According to ωB97M-V/SMD//B3LYP-D4, the aqueous cleavage of the Si-O bond of Si(OH)2-O in the ring Si(OH)2O(SiH2O)3 (a cluster model of SiO2) by H3PO4 (3 further explicit waters, etchant at 1 mol/L, associative path) (remark: this method missed its lab check) has an electronic energy of the reactant complex relative to the separated reactants of -47.6 kJ/mol, an electronic energy of the first transition state relative to the separated reactants (Si-O forms) of -18.6 kJ/mol, an electronic energy of the first intermediate relative to the separated reactants (adduct) of -25.1 kJ/mol, an electronic energy of the second transition state relative to the separated reactants (H transfer) of -2.4 kJ/mol, an electronic energy of the second intermediate relative to the separated reactants (adduct) of -15.8 kJ/mol and an electronic energy of the third transition state relative to the separated reactants (Si-O breaks) of -14.6 kJ/mol.
At the ωB97M-V/SMD//B3LYP-D4 level, the aqueous cleavage of the Si-O bond of Si(CH3)-O at a corner of the cage Si4O6, whose other corners bear H (a cluster model of a low-k organosilicate) by water (helped by H3PO4) (1 M etchant, +3 explicit H2O, direct reaction, no adduct formed) (remark: this method missed its lab check) shows an electronic energy of the reactant complex relative to the separated reactants of -31.2 kJ/mol, an electronic energy of the transition state relative to the separated reactants (Si-O forms, Si-O breaks and 4 H transfers) of 20.2 kJ/mol and an electronic energy of the product complex relative to the separated reactants of -94.4 kJ/mol.
At the ωB97M-V/SMD//B3LYP-D4 level, the Ga–N bond-breaking reaction of the GaN model cluster Ga(OH)2(H2O)-NHGa(OH)2(H2O) with AcOH in water (explicit solvation by 3 further H2O, 1 mol dm⁻³ etchant, mechanism in which the metal first coordinates the new ligand) (remark: this method missed its lab check; includes the metal's uptake of water; the metal may hold too few waters; forms with a further bridge, which can be much lower, were left out) shows an electronic energy of the reactant complex relative to the separated reactants of -77.5 kJ/mol, an electronic energy of the first transition state relative to the separated reactants (Ga-O forms and H transfer) of -49.8 kJ/mol, an electronic energy of the intermediate relative to the separated reactants (with the bond whole and a new group other than water on the metal) of -96.1 kJ/mol, an electronic energy of the second transition state relative to the separated reactants (Ga-N breaks) of -40.1 kJ/mol and an electronic energy of the product complex relative to the separated reactants of -96.1 kJ/mol.
According to ωB97M-V/SMD//B3LYP-D4, aqueous Ga-N scission with HCl as the etching species (GaCl2(H2O)-NH2 cluster for GaN) (explicit solvation by 3 extra waters, 1 molar etchant in preassociated form, bond from metal to entering group formed first) (remark: this method missed its lab check; includes the metal's uptake of water; the metal may hold too few waters) has an electronic energy of the reactant complex relative to the separated reactants of -61.0 kJ/mol, an electronic energy of the first transition state relative to the separated reactants (Ga-Cl forms) of -45.8 kJ/mol, an electronic energy of the intermediate relative to the separated reactants (with the bond whole and a new group other than water on the metal) of -69.0 kJ/mol, an electronic energy of the second transition state relative to the separated reactants (Ga-N breaks and H transfer) of -14.3 kJ/mol and an electronic energy of the product complex relative to the separated reactants of -82.0 kJ/mol.
At the ωB97M-V/SMD//B3LYP-D4 level, aqueous Si-O scission with H2SO4 as the etching species (Si(OH)3-OSiH3 cluster for SiO2) (3 more waters included explicitly, 1 mol dm⁻³ etchant with its components already associated, proceeds associatively) (remark: this method missed its lab check) shows an electronic energy of the reactant complex relative to the separated reactants of -53.9 kJ/mol, an electronic energy of the first transition state relative to the separated reactants (Si-O forms and 2 H transfers) of -3.6 kJ/mol, an electronic energy of the intermediate relative to the separated reactants (adduct) of -18.2 kJ/mol, an electronic energy of the second transition state relative to the separated reactants (Si-O breaks) of -4.6 kJ/mol and an electronic energy of the product complex relative to the separated reactants of -29.6 kJ/mol.
At the ωB97M-V/SMD//B3LYP-D4 level, Si–N bond cleavage by F⁻ in the silicon nitride cluster model Si(NH2)3-NHSiH3 in aqueous solution (associative pathway, 3 additional explicit waters, etchant concentration 1 mol/L) (remark: this method missed its lab check) shows an electronic energy of the reactant complex relative to the separated reactants of -41.7 kJ/mol, an electronic energy of the first transition state relative to the separated reactants (Si-F forms) of -5.0 kJ/mol, an electronic energy of the first intermediate relative to the separated reactants (adduct) of -36.4 kJ/mol, an electronic energy of the second transition state relative to the separated reactants (H transfer) of 6.9 kJ/mol, an electronic energy of the second intermediate relative to the separated reactants (adduct) of -2.4 kJ/mol and an electronic energy of the third transition state relative to the separated reactants (Si-N breaks) of 12.7 kJ/mol.
At the ωB97M-V/SMD//B3LYP-D4 level, the aqueous cleavage of the Si-O bond of Si(CH3)2(OH)-OH (a cluster model of a low-k organosilicate) by H3PO4 (3 further explicit waters, etchant at 1 mol/L, direct path with no adduct) (remark: this method missed its lab check) shows an electronic energy of the reactant complex relative to the separated reactants of -47.9 kJ/mol, an electronic energy of the transition state relative to the separated reactants (Si-O forms, Si-O breaks and 2 H transfers) of 22.4 kJ/mol and an electronic energy of the product complex relative to the separated reactants of -60.5 kJ/mol.
At the ωB97M-V/SMD//B3LYP-D4 level, the aqueous oxidation of the Si-Si bond of SiH2(OH)-SiH2BH3⁻ (a cluster model of boron-doped silicon) by peracetic acid (1 M etchant, +3 explicit H2O, multi-step oxidation) (remark: this method missed its lab check) shows an electronic energy of the reactant complex relative to the separated reactants of -42.1 kJ/mol, an electronic energy of the first transition state relative to the separated reactants (Si-O forms) of 28.8 kJ/mol, an electronic energy of the intermediate relative to the separated reactants (adduct) of -14.6 kJ/mol, an electronic energy of the second transition state relative to the separated reactants (2 Si-O bonds form, Si-Si breaks and O-O breaks) of 46.4 kJ/mol and an electronic energy of the product complex relative to the separated reactants of -587.4 kJ/mol.